Formula & System & Functional & Remark & Sublimation enthalpy at 298 K [kJ/mol] \\
\hline
solid C9H27Ge3P (SMILES [CH3][Ge]([CH3])([CH3])[P]([Ge]([CH3])([CH3])[CH3])[Ge]([CH3])([CH3])[CH3]) & hypothetical molecular crystal isostructural with its silicon counterpart, space group P21/c, 4 formula units per primitive cell & rev-vdW-DF2 & this method missed its lab check on differences between like compounds; this functional's sublimation energies depend on the pseudopotentials & 88.5 \\
solid C15H30N3S6Sb (SMILES CCN(CC)C(=S)[S][Sb]([S]C(=S)N(CC)CC)[S]C(=S)N(CC)CC) & type: molecular crystal, space group: P21/c, Z (primitive): 4, model: ordered (actual crystal disordered) & PBE0-D4//rev-vdW-DF2 & the same calculation in rev-vdW-DF2 missed its lab check on differences between like compounds & 178.0 \\